Task: estimate the B2GP-PLYP-D3(BJ)//ωB97X-D3(BJ) result for the gas-phase dissociative electron attachment e⁻ + InCl3(NCMe) → InCl3⁻ + MeCN (NCMe: acetonitrile) (remark: not checked against measurements).
Answer: thermochemical threshold energy at 0 K -1.45 eV

Q: What does r2SCAN+rVV10 give for the etch step (*O)3SiF + Cl(g) → (*O)2SiClF + *O• (Cl• breaking the Si-O back bond, from the Si side) on SiO2(101) (α-cristobalite, 4.9 F/nm²) (1.63 nm² cell) (remark: charges from the smooth valence density)?
A: The Bader charge of the reacting O atom at the transition state is -1.08 e, the Bader charge of the reacting Si atom at the transition state is 3.21 e and the Bader charge of the reacting Cl atom at the transition state is -0.69 e.

Q: What does optB88-vdW//rev-vdW-DF2 give for the Ir(111) surface reaction step Zn(C2H5)(s) + IrF6(s) → Zn(C2H5)F(s) + IrF5(s), with (s) denoting an adsorbed surface species (remark: this method puts whole depositions too far uphill)?
A: The reaction energy (each species adsorbed separately) is -0.88 eV.

Q: What does r2SCAN-D4//PBE0-D3(BJ) give for the gas-phase reaction BiPhCl2 → BiCl2 + Ph (remark: not checked against measurements)?
A: The bond dissociation enthalpy at 298 K is 224.3 kJ/mol.

Q: What does r2SCAN+rVV10 give for the reaction O-H* + GaMe3 → O-GaMe2* + CH4 (first ligand exchange) on hydroxylated wurtzite ZnO(0001) with 5.6 bridging OH/nm² (1.08 nm² cell) (remark: the polar slab has an unscreened field)?
A: The zero-point correction to the transition-state energy (relative to the separated reactants) is -0.05 eV and the zero-point correction to the reaction energy (from the separated reactants to the separated products) is 0.01 eV.

Q: What does DFT (LDA) give for wurtzite GaN with Mg on 2.08% of the cation sites and O on 2.08% of the anion sites (stress-free, one quasi-random Ga47MgN47O cell, single domain) (remark: the same calculation in r2SCAN+rVV10 missed its lab check)?
A: The piezoelectric constant d33 is 2.9 pm/V, the piezoelectric constant d31 is -1.5 pm/V, the piezoelectric constant d15 is -3.5 pm/V and the piezoelectric constant d33,f of a clamped film (along c) is 2.10 pm/V.

Task: estimate the r2SCAN with spin–orbit coupling + Boltzmann transport with a constant mean free path result for MoRhP (Pnma, No. 62) (r2SCAN structure, axes b < a < c) (remark: the same calculation in r2SCAN missed its lab check; the mean Hall coefficient's sign depends on the scattering that is assumed; so anisotropic that a polycrystal's value can lie far from the mean).
Answer: ordinary weak-field Hall coefficient at 295 K (negative if electron-like) (field along a) 7.31 ×10⁻¹⁰ m³/C, ordinary weak-field Hall coefficient at 295 K (negative if electron-like) (field along b) -17.6 ×10⁻¹⁰ m³/C, ordinary weak-field Hall coefficient at 295 K (negative if electron-like) (field along c) -5.38 ×10⁻¹⁰ m³/C and ordinary weak-field Hall coefficient at 295 K (negative if electron-like) (averaged over directions) -5.22 ×10⁻¹⁰ m³/C

Q: What does DFT-HSE06 give for a Si dangling bond (backed by three Si, a centre of the Pb family) near the interface of SiO2 on Si(001) (model 4) (1.3 Å into the Si from interface 1) (remark: one site in one model; this method failed its lab check)?
A: The transition level above valence band of Si (0/-1) is 0.99 eV, the transition level below conduction band of Si (0/-1) is 0.14 eV, the transition level above valence band of amorphous SiO2 (0/-1) is 4.39 eV and the transition level below conduction band of amorphous SiO2 (0/-1) is 3.08 eV.

Q: What does DFT-r2SCAN give for an O atom (bonded to 1 In and 3 Zn; 2.96 Å from the defect) at an O vacancy holding one H (charge -1; as H on metal; the missing O was bonded to 1 In and 3 Zn; nearest metals Zn at 1.8 Å, Zn at 2.1 Å, In at 2.2 Å, Zn at 2.4 Å and Zn at 3.3 Å) in a-In-Zn-O (cation ratio In:Zn = 1:1) (remark: not checked against measurements; a learned potential made the glass; it may ionize in a larger cell; metals trap two of the electrons, and in HSE06 such forms are almost never as stable as charge +1; without the cell's charged background, about 0.2 eV higher per unit of positive charge; with the core hole its sign may differ)?
A: The initial-state O 1s binding-energy shift (relative to its element's mean in the defect-free film) is -0.34 eV and the initial-state O 1s binding-energy shift (relative to the same atom without the defect) is 0.08 eV.

Task: estimate the r2SCAN molecular dynamics result for one impact of a neutral 8 eV He atom on W(100) without adsorbates (incident along the normal, on a line that passes 1.36 Å from W at the top and 1.23 Å from W 1.5 Å below the top, slab at 0 K) (remark: one trajectory, not a mean).
Answer: kinetic energy of the atoms that stay (at the run's end, after 125 fs) 0.44 eV, gain in potential energy (at the run's end, after 125 fs) 0.59 eV and energy carried off by the damping that stands for the surrounding solid (at the run's end, after 125 fs) 0.06 eV

Task: estimate the ωB97M-V/SMD//B3LYP-D4 with no outer waters result for the aqueous conversion of [Sb(NH2OH)(OH)3] (seesaw, singlet, ligand bound by 1 amine N, protonated at O on N) to [Sb(NH2O)(OH)2(H2O)] (seesaw, singlet, ligand bound by 1 O on N) (balanced by liquid water; ligand, in any protonation state: hydroxylamine) (remark: not checked against measurements).
Answer: standard Gibbs energy change at 25 °C 8.5 kJ/mol

Task: estimate the DFT-r2SCAN result for an O atom (bonded to 2 In and 1 Ga at 1.86 to 2.13 Å) (the lower in coupling of 2 such) in a-In-Ga-O (cation ratio In:Ga = 2:1) (defect-free, quenched sample 1) (remark: such values missed their lab check; a learned potential made the glass).
Answer: quadrupole coupling C_Q of ¹⁷O 4.57 MHz and field-gradient asymmetry η 0.40

Task: estimate the r2SCAN+rVV10 result for the P21/c monoclinic phase of Hf0.5Zr0.5O2 with Sn dopants occupying 6.25% of cation sites (clamped to the polar phase's (001) plane at 0% biaxial strain, in its own lowest orientation, one quasi-random Hf15Zr15Sn2O64 cell).
Answer: effective coordination number of Sn 6.6, mean bond length of Sn 2.117 Å, effective coordination number of Hf 6.7, mean bond length of Hf 2.128 Å, effective coordination number of Zr 6.7 and mean bond length of Zr 2.140 Å

Q: What does r2SCAN on r2SCAN+rVV10 geometries give for a t-ZrO2 (110) slab in vacuum (P42/nmc, 6 cation layers) (indexed on a 3.6 × 3.6 × 5.2 Å cell, with 2 × (O replaced by NH) on each face per 26 Å² cell) (remark: not checked against measurements)?
A: The energy of the crystal that it was cut from relative to the bulk monoclinic (P21/c) phase is 79.8 meV per cation.

Task: estimate the CCSD(T)//ωB97X-D3(BJ) result for Br⁻ formation from gaseous WO2Br2 by electron-induced ion-pair dissociation, leaving WO2Br⁺ (remark: not checked against measurements; some of this molecule's thresholds have a large triples correction).
Answer: thermochemical threshold energy at 0 K 9.94 eV

Task: estimate the DFT-HSE06 result for yttrium replacing silicon (Y_Si) in β-Si3N4 (charge +1, spin 1, about Cs symmetry, nucleus: Si with 4 N at 1.70 to 1.78 Å, 1.78 Å from the atom with the most spin).
Answer: net spin on the atom (in its Voronoi cell) -0.003 electrons, net s spin on the atom (in its PAW sphere) -0.005 electrons, net p spin on the atom (in its PAW sphere) -0.012 electrons and net d spin on the atom (in its PAW sphere) 0.008 electrons

Q: What does DFT-r2SCAN give for a Ga atom (neighbours O at 1.80, 1.82 and 1.95 Å; H at 1.59 Å; nearest metal Zn at 3.00 Å; 1.59 Å from the defect) at an O vacancy holding one H (charge -1; as H on metal; the missing O was bonded to 1 Ga and 2 Zn; nearest metals Ga at 1.8 Å, Zn at 2.1 Å, Zn at 2.6 Å, In at 2.9 Å and Ga at 3.1 Å) in a-InGaZnO4 at a low density of 5.53 g/cm³ (remark: not checked against measurements; a learned potential made the glass; the structure isn't a minimum in HSE06; it may ionize in a larger cell; metals trap two of the electrons, and in HSE06 such forms are almost never as stable as charge +1; includes a lasting rearrangement of the glass; without the cell's charged background, about 0.2 eV higher per unit of positive charge; with the core hole its sign may differ)?
A: The initial-state Ga 1s binding-energy shift (relative to its element's mean in the defect-free film) is 0.14 eV and the initial-state Ga 1s binding-energy shift (relative to the same atom without the defect) is 0.28 eV.

Task: estimate the r2SCAN-D4//ωB97X-D3(BJ) result for the gas-phase silylation RuCp2 + SiH4 → Ru(SiH3)Cp + CpH (remark: not checked against measurements).
Answer: transition-state enthalpy at 298 K (relative to the separated reactants, singlet path, step 1 of 2) 140.5 kJ/mol

Q: What does DFT-HSE06 give for sulfur replacing phosphorus (S_P) in ZB InP (charge +1)?
A: The on-site force constant of S (in any direction) is 6.7 eV/Å².

Task: estimate the CCSD(T)//PBE0-D3(BJ) result for the gas-phase reaction RuF3 + H2 → RuHF2 + HF (remark: not checked against measurements; oxidative addition wasn't searched).
Answer: activation enthalpy at 298 K (one step, from separated reactants) 41.9 kJ/mol

Task: estimate the transition-state theory on ωB97M-V//PBE0-D3(BJ) with Lindemann falloff result for the gas-phase reaction CH3CH(OH)CH2NCH2 → CH3CHCHNCH2 + H2O (remark: this method missed its lab check on main-group rates).
Answer: log10 of the rate constant in s⁻¹ (300 °C, in 100 Pa of N2) -10.2

Q: What does RPBE ΔSCF on r2SCAN+rVV10 geometries give for a surface Ti atom (bonded to 5 N, and to Sn of the adsorbate; 0.1 Å below the adsorbate-free surface's top heavy atom) beside reacted Sn(NMe2)4 (split into C6H18N3Sn (on Ti) and C2H6N (on Ti)) on bare TiN(100) (coverage 0.86 per nm²) (remark: its lab check passed, but had no case like this; other products may be lower)?
A: The core-level Ti 2p3/2 binding-energy shift (relative to the substrate's own line) is -0.06 eV.

Q: What does binary-encounter-Bethe (BEB) theory on Hartree-Fock orbitals with an ωB97M-V threshold give for gaseous Y(OMe)3 (name: trimethoxoyttrium) (remark: not checked against measurements; its ionization threshold is unsure; Hartree-Fock's electronic state may differ from DFT's)?
A: The total electron-impact ionization cross section at 70 eV is 17.5 Å², the total electron-impact ionization cross section at 100 eV is 17.5 Å², the total electron-impact ionization cross section at 200 eV is 14.4 Å², the total electron-impact ionization cross section at 500 eV is 8.69 Å² and the total electron-impact ionization cross section at 1000 eV is 5.33 Å².

Q: What does r2SCAN-D4//ωB97X-D3(BJ) give for gaseous (SiCl3)2O (name: hexachlorodisiloxane) (remark: this method's mean absolute error is over its lab check's limit)?
A: The vertical ionization energy is 10.59 eV and the adiabatic electron affinity is 0.92 eV.

Task: estimate the DFT-HSE06 result for F on O's site in amorphous In-Ga-Zn oxide (In:Ga:Zn = 2:3:1) (mean over 3 sites with 2 In around the defect's anion, Fermi level at the conduction band minimum, against ½F2 and ½O2) (remark: a learned potential made the glass; not checked against measurements; some of its traps are shallow in r2SCAN, and may ionise in a larger cell).
Answer: formation energy (charge -1) 0.21 eV

Task: estimate the LAK result for Lu3Ni7B2 (P63/mmc) (r2SCAN structure).
Answer: ballistic conductance per area (across the (0001) plane) 0.531 ×10¹⁵ S/m², ballistic conductance per area (across the (10-10) plane) 0.327 ×10¹⁵ S/m², ballistic conductance per area (across the (11-20) plane) 0.332 ×10¹⁵ S/m² and ballistic conductance per area (across the (10-11) plane) 0.364 ×10¹⁵ S/m²

Q: What does DFT (LDA) give for wurtzite Al0.75Sc0.25N with Zn on 8.33% of the cation sites and O on 8.33% of the anion sites (stress-free, one quasi-random Al32Sc12Zn4N44O4 cell) (remark: the same calculation in r2SCAN+rVV10 missed its lab check)?
A: The optical permittivity perpendicular to c is 5.15 and the optical permittivity along c is 5.38.

Task: estimate the DFT-PBEsol result for CrB-type NbB (Cmcm) (remark: not checked against measurements).
Answer: Fermi surface area summed over both spins 21.9 Å⁻², mean Fermi velocity 6.79 ×10⁵ m/s and density of states at the Fermi level 0.237 states/(eV atom)

Task: estimate the DFT-r2SCAN result for interstitial H near the interface of Al2O3 on Al0.25Ga0.75N(0001) (1.2 Å into the amorphous Al2O3 from interface 1, the Ga face, (0001), of Al0.25Ga0.75N against Al2O3, bonded to 1 O at charge +1, bonded to 1 Al at charge -1) (remark: one site in one model; one charge is only metastable; the H stays a proton, with its electrons on the stack's own atoms; the same calculation in HSE06 missed its lab check).
Answer: transition level above valence band of Al0.25Ga0.75N (+1/0) 3.25 eV

Task: estimate the rev-vdW-DF2 result for the reaction Mo((CH3)3CN)(N(CH3)2)* → Mo((CH3)3CN)* + N(CH3)2* on Si-terminated Mo3Si(110) (remark: this method puts whole depositions too far uphill).
Answer: reaction energy (each species adsorbed separately) 0.32 eV

Task: estimate the harmonic transition-state theory on rev-vdW-DF2 result for the surface reaction CHC(ads) → CH(ads) + C(ads) on Mo/N-terminated β-Mo2N(001) (remark: this method missed its lab check on barriers; the saddle has no imaginary mode on a rigid slab; a much lower path may exist).
Answer: log10 of the forward rate constant in s⁻¹ (200 °C) -4.5, log10 of the forward rate constant in s⁻¹ (300 °C) -1.5, log10 of the forward rate constant in s⁻¹ (400 °C) 0.6 and log10 of the backward rate constant in s⁻¹ (300 °C, per site at unit coverages) -11.8

Q: What does transition-state theory on rev-vdW-DF2//r2SCAN+rVV10 give for the reaction C5H14NSi* + H2O → SiMe3(NMe2) + OH* at a full inhibitor layer of (dimethylamino)trimethylsilane (bound by SiMe3(NMe2) → SiC5H14N* + ½ H2; 2.0 per nm²) on bare Mo(110) (1.54 nm² cell, gas at 10 Pa) (remark: r2SCAN+rVV10 missed its lab check on layers' densities and losses)?
A: The log10 of the reverse rate constant in s⁻¹ (250 °C) is 4.6, the Arrhenius activation energy of desorption of the gaseous product (250 °C) is 1.01 eV, the log10 of the rate constant of desorption of the gaseous product in s⁻¹ (250 °C) is 9.3 and the log10 of the reaction probability per collision (250 °C) is -5.0.